Simulation summary

Formula & Space group & Case & Theory & Result \\
\hline
TiV2Co6Sn3 & Immm & at 8 GPa & r²SCAN & d$_{max}$ from Sn to its first coordination shell 2.580 angstrom; volumetric change -3.892 % \\
ordered Sn$_{0.5}$Ge$_{0.5}$O$_{2}$ & No. 47 & under uniaxial strain of +4.5% in the [100] direction & HSE06 & d$_{max}$ from Sn to its first coordination shell 2.070 angstrom; average transverse strain -1.566 % \\